DFT results

Calculations on Hf substituting for Y (HfY) in Y2BiO2 [I4/mmm] (1-in-10 replacement) with MVS yield a density of states within about 0.4 eV of the Fermi level of 0.126 states/eV per atom.

Calculations on HfNbNiGe2 [C2/m] with GGA-PBEsol yield a density of states within about 0.4 eV of the Fermi level of 0.502 states/eV per atom.

With r2SCAN+rVV10, we obtain for the Mg3Ir2Ag (110) surface [P4/mmm] (6.7 Å slab) a work function of 4.42 eV.

Calculations on Sc8TaSbS4 [Amm2] with r²SCAN yield a density of 4.528 g/cm³, a mean distance to the nearest neighbour of 2.607 Å, a lattice constant a of 12.87 Å, a lattice constant b of 3.663 Å, a lattice constant c of 12.30 Å and a mean distance from Sb to its 6 nearest neighbours of 2.922 Å.

Calculations on CuAg3O4 [Fmmm] with GGA-PBEsol yield a computed band gap of 0.00 eV.

With GGA-PBEsol, we obtain for Li substituting for Pd in MgRh2PdB [P2/m] (1 in 6) a density of states within about 0.4 eV of the Fermi level of 0.703 states/eV per atom.

Calculations on a neutral missing Pt atom (VPt) (site 4 of 5) in TiFePt14 [P4/mmm] (supercell of 32 atoms) with GGA-PBEsol yield a density of states within about 0.4 eV of the Fermi level of 1.019 states/eV per atom, a spin polarisation near the Fermi level of -0.98 %, a net spin moment of the cell of 8.354 μB and a largest spin moment on one atom of 3.230 μB.

Calculations on the La6ZnIn5 (010) surface [Cmmm] (16.4 Å slab) with SOGGA (remark: doubtful: the cells may differ in a second way, such as a distortion that only some of them made, so their differences needn't come from the stated change) yield a density of states within about 0.2 eV of the Fermi level of 0.717 states/eV per atom.

Calculations on Y substituting for Sr (YSr) in SrBi2O4 [C2/m] (1-in-4 replacement) with r2SCAN+D3(BJ)-ATM yield a substitution energy of -0.81 eV.

With vdW-DF3-opt2, we obtain for the HgZn2Te3 (010) surface [Imm2] (13.2 Å slab) an electron affinity of 4.29 eV.

Calculations on CuAg3P4Se4 [Pm] with r²SCAN yield a density of 5.241 g/cm³, a mean distance to the nearest neighbour of 2.280 Å, a lattice constant a of 5.852 Å, a lattice constant b of 3.667 Å, a lattice constant c of 12.21 Å and a β of the conventional cell of 91.56 °.

With DFT-LDA, we obtain for the MoNi5 (10-10) surface [P-62m] (11.3 Å slab) a density of states within about 0.2 eV of the Fermi level of 1.186 states/eV per atom.

With GAM, we obtain for PtOF2 [Pca21] a mean electron effective mass of 2.01 electron masses.

Calculations on In substituting for Sc (InSc) (6-fold site) in Sc7Cl12 [R-3] (1-in-14 replacement) with r²SCAN yield a lattice constant a of 13.01 Å, a lattice constant c of 9.305 Å, a mean distance from the doped site to its 6 nearest neighbours of 2.973 Å and a change in volume per atom of 7.485 %.

Calculations on Bi substituting for Si (BiSi) in Sr2ZnSi2O7 (strontium zinc silicate) [P-421m] (1-in-8 replacement) with HSE yield a lattice constant a of 8.050 Å, a lattice constant c of 5.285 Å, a mean distance from the doped site to its 4 nearest neighbours of 2.073 Å and a change in volume per atom of 2.829 %.

Calculations on a neutral Sb-on-Al antisite (SbAl) (site 4 of 5) in InAl5P5Sb [Cm] (36-atom supercell, referenced to the pure elements) with SevenNet-l3i5+D3(BJ) (machine-learned potential) yield a formation energy of 1.57 eV.